Calculated properties

Within r²SCAN, Y$_{3}$Zn$_{9}$In$_{2}$ (space group Immm) is found to have an Y 4d orbital occupancy per atom of 2.6, an occupied Y 4d band centre relative to E$_{F}$ of -1.99 eV, a Zn 3d orbital occupancy per atom of 10, an occupied Zn 3d band centre relative to E$_{F}$ of -7.45 eV, an In 5s orbital occupancy per atom of 1.4 and an occupied In 5s band centre relative to E$_{F}$ of -6.11 eV. Within r2SCAN+rVV10, EuRe$_{2}$O$_{8}$ (space group P$\bar{3}$m1) is found to have an O 2p orbital occupancy per atom of 4.7 and a barycentre of the filled part of the O 2p band referenced to the valence band edge E$_{v}$ of -5.85 eV. Within r2SCAN+rVV10, C20H16Cu2N4O21V8 (space group P-1) is found to have a N 2p orbital occupancy per atom of 3.4, a barycentre of the filled part of the N 2p band referenced to the valence band edge E$_{v}$ of -6.07 eV, a H 1s orbital occupancy per atom of 0.7, a barycentre of the filled part of the H 1s band referenced to the valence band edge E$_{v}$ of -7.07 eV, a Cu 3d orbital occupancy per atom of 9.2 and a barycentre of the filled part of the Cu 3d band referenced to the valence band edge E$_{v}$ of -3.42 eV. Ta$_{3}$NbFe$_{8}$ (space group R3m) was studied in r²SCAN, where its Ta 5d orbital occupancy per atom equals 4.1, its occupied Ta 5d band centre relative to E$_{F}$ equals -2.56 eV, its Nb 4d orbital occupancy per atom equals 4.4, its occupied Nb 4d band centre relative to E$_{F}$ equals -2.35 eV, its Fe 3d orbital occupancy per atom equals 6.7 and its occupied Fe 3d band centre relative to E$_{F}$ equals -2.73 eV. BaI2·2H2O (space group C2/c) was studied in r²SCAN, where its I 5p orbital occupancy per atom equals 5.7 and its barycentre of the filled part of the I 5p band referenced to the valence band edge E$_{v}$ equals -1.04 eV. Fe$_{6}$NiGaN$_{2}$ (space group Fm$\bar{3}$m) was studied in r²SCAN, where its Ga 4p orbital occupancy per atom equals 2.7, its occupied Ga 4p band centre relative to E$_{F}$ equals -3.82 eV, its N 2p orbital occupancy per atom equals 4.3 and its occupied N 2p band centre relative to E$_{F}$ equals -6.98 eV. Within r²SCAN, V12Zn3Ga (space group Pmmm) is found to have a V 3d orbital occupancy per atom of 4.0, an occupied V 3d band centre relative to E$_{F}$ of -1.52 eV, a Zn 3d orbital occupancy per atom of 9.9, an occupied Zn 3d band centre relative to E$_{F}$ of -7.31 eV, a Ga 4s orbital occupancy per atom of 1.2 and an occupied Ga 4s band centre relative to E$_{F}$ of -7.37 eV. Cu$_{2}$Au$_{8}$In (space group C2/m) was studied in r²SCAN, where its In 5p orbital occupancy per atom equals 2.4 and its occupied In 5p band centre relative to E$_{F}$ equals -4.39 eV.